{"formula": "the reaction CCCHC(C)O* → CCCHCC* + O* on Al/Cu-terminated θ-CuAl2(101)", "xc": "RPBE//rev-vdW-DF2", "remark": "the surface itself rearranges; a much lower path may exist", "reaction barrier measured from the adsorbed reactant [eV]": 1.44}
{"formula": "MoBr4* → MoBr3* + Br* on Mo(110) precovered with 14.3 Zn/nm²", "case": "1.12 nm² cell", "xc": "RPBE//rev-vdW-DF2", "reaction barrier measured from the adsorbed reactant [eV]": 0.66, "saddle-point energy with respect to the gaseous reactant [eV]": -0.11}
{"formula": "reaction Al(N(CH3)2)3* → Al(N(CH3)2)2* + N(CH3)2* on Al/Sc-terminated Al3Sc(111) precovered with 6.9 Cl per nm²", "case": "2.03 nm² cell", "xc": "RPBE//rev-vdW-DF2", "remark": "the layer rearranges into a higher form than its reference, and a lower one may exist; the reactant is unbound in this method, so this means little", "reaction barrier measured from the adsorbed reactant [eV]": 0.62}
{"formula": "reaction SiCH3* → CH3* + Si* on Si-terminated NbSi2(10-12) precovered with 9.8 C per nm²", "case": "1.53 nm² cell", "xc": "rev-vdW-DF2", "remark": "this method missed its lab check on clean surfaces' barriers; the surface itself rearranges; the layer rearranges into a lower form than its reference; the layer has a lower arrangement that the search missed; counts from the reactant's rearranged layer; the top may be too high, as its layer is in a higher form than the reactant's; the search may have missed a lower arrangement of the layer; may include a further rebuilding of the surface; the layer is metastable", "reaction barrier measured from the adsorbed reactant [eV]": 1.80}
{"formula": "cleavage of adsorbed SiH2Cl2 to adsorbed SiHCl2 plus adsorbed H on Ru/Si-terminated CsCl-type RuSi(110) precovered to 3.1 PF3 per nm²", "case": "0.97 nm² cell", "xc": "rev-vdW-DF2", "remark": "this method missed its lab check on clean surfaces' barriers; it may split as it lands", "reaction barrier measured from the adsorbed reactant [eV]": 0.22}
{"formula": "the reaction MoO2Cl2* → MoO2Cl* + Cl* on Si-terminated Mo3Si(110) precovered with 5.9 I per nm²", "case": "1.35 nm² cell", "xc": "r2SCAN+rVV10//rev-vdW-DF2", "remark": "the same calculation in rev-vdW-DF2 missed its lab check on clean surfaces' barriers; the barrier may be far too high, as the path may not begin at the reactant's lowest pose; the layer rearranges into a higher form than its reference, and a lower one may exist", "reaction barrier measured from the adsorbed reactant [eV]": 1.07, "saddle-point energy with respect to the gaseous reactant [eV]": 0.29}
{"formula": "reaction cyclo[C(CH3)(Si)CHCHCHCH]* → (MeCp)* + Si* on Sc/Si-terminated ScSi(010) (axes c < a < b)", "xc": "r2SCAN+rVV10//rev-vdW-DF2", "remark": "the same calculation in rev-vdW-DF2 missed its lab check", "reaction barrier measured from the adsorbed reactant [eV]": 0.22}
{"formula": "the reaction Al(EtCp)Cl2* → AlCl2* + (EtCp)* on Al/Ru-terminated RuAl(110)", "xc": "r2SCAN+rVV10//rev-vdW-DF2", "remark": "the same calculation in rev-vdW-DF2 missed its lab check; an adsorbate's ring lies on the surface, and has nearly left its metal; the slab's lower magnetic state isn't used", "reaction barrier measured from the adsorbed reactant [eV]": 0.43}
{"formula": "the reaction SiHCl3* → SiHCl2* + Cl* on Si-terminated IrSi(011) (axes b < a < c) precovered with 7.6 Si per nm²", "case": "1.57 nm² cell", "xc": "RPBE//rev-vdW-DF2", "remark": "the saddle is mainly another motion than the bond's breaking; the reactant is unbound in this method, so this means little", "reaction barrier measured from the adsorbed reactant [eV]": 0.53}
{"formula": "splitting of CCHCHCO* into co-products CHCHC* and CO* on the (100) face of iridium", "xc": "RPBE//rev-vdW-DF2", "reaction barrier measured from the adsorbed reactant [eV]": 0.77}
{"formula": "reaction Co(acac)2* → Co(CH3C(O)CHC(CH2)O)(acac)* + H* on Al/Co-terminated CoAl(110)", "case": "acac: acetylacetonate", "xc": "rev-vdW-DF2", "remark": "this method missed its lab check; the program warned about an electronic state", "reaction barrier measured from the adsorbed reactant [eV]": 0.57}
{"formula": "reaction Ru(cymene)(chd)* → Ru(cyclo[CH2CHCHCHCHCH])(cymene)* + H* on Ru(10-15)", "case": "chd: 1,3-cyclohexadiene, cymene: p-cymene", "xc": "r2SCAN+rVV10//rev-vdW-DF2", "remark": "the same calculation in rev-vdW-DF2 missed its lab check; an adsorbate's ring lies on the surface, and has nearly left its metal", "reaction barrier measured from the adsorbed reactant [eV]": 0.05}
{"formula": "dissociation of adsorbed SiH3Br into adsorbed SiH2Br and H on Mo/Si-terminated tetragonal MoSi2(110)", "xc": "r2SCAN+rVV10//rev-vdW-DF2", "remark": "the same calculation in rev-vdW-DF2 missed its lab check; it probably has a faster way to split; the saddle is mainly another motion than the bond's breaking; further bonds break past the saddle", "reaction barrier measured from the adsorbed reactant [eV]": 0.59, "saddle-point energy with respect to the gaseous reactant [eV]": -1.22}
{"formula": "SiClI2(ads) → SiClI(ads) + I(ads) on NiSi(010) (Ni/Si termination, b < a < c)", "xc": "optB88-vdW//rev-vdW-DF2", "remark": "the same calculation in rev-vdW-DF2 missed its lab check; the barrier may be too low, as DFT didn't follow the whole path", "reaction barrier measured from the adsorbed reactant [eV]": 0.10}
{"formula": "splitting of surface-bound SiH3N(C(CH3)(NCH(CH3)2))(CH(CH3)2) into surface-bound SiH3 and N,N'-diisopropylacetamidinate fragments on the Si-terminated (111) face of NiSi2", "case": "iPr-amd: N,N'-diisopropylacetamidinate", "xc": "optB88-vdW//rev-vdW-DF2", "remark": "the same calculation in rev-vdW-DF2 missed its lab check; a lower, chelated state may have been missed", "reaction barrier measured from the adsorbed reactant [eV]": 0.41}
{"formula": "splitting of surface-bound CH3C(O)2CHC(CH3)O into surface-bound acac and one O adatom on the (100) face of rhodium", "case": "acac: acetylacetonate", "xc": "r2SCAN+rVV10//rev-vdW-DF2", "remark": "the same calculation in rev-vdW-DF2 missed its lab check", "reaction barrier measured from the adsorbed reactant [eV]": 0.34}